Computed values

r2SCAN ΔSCF gives an O atom (neighbours Ga at 1.88 Å (which has 4 O), Ga at 2.00 Å (5 O), In at 2.18 Å (5 O), In at 2.28 Å (5 O); 2.24 Å from the defect) at an O vacancy (charge 0; the missing O was bonded to 3 In; nearest metals In at 1.7 Å, In at 2.1 Å, In at 2.4 Å, Ga at 2.9 Å and Ga at 3.5 Å) in amorphous InGaZnO$_{4}$ cooled from the melt at 3 K/ps (remark: not checked against measurements; a learned potential made the glass) an oxygen 1s core-level binding energy minus its mean value in the film without defects of 0.58 eV. PBEsol ΔSCF on r2SCAN+rVV10 geometries predicts that an O atom (in C6H18HfMgN3O; bonded to Hf and Mg; accepting an H bond from O) of the adsorbed product of the step Mg-O-H* + Hf(NMe2)4 → Mg-O-Hf(NMe2)3* + HNMe2 (earlier: MgCp2 binds at O-H and loses Cp as CpH, then H2O replaces the grafted group's Cp with OH, releasing CpH) on α-cristobalite SiO$_{2}$(101) surface with 4.9 single silanol groups per nm² (θ = 0.61 nm⁻²) (remark: not checked against measurements; the product may have lower forms) has a shift in O 1s core ionisation energy relative to oxygen attached to 2 H in H$_{2}$O gas of -4.41 eV.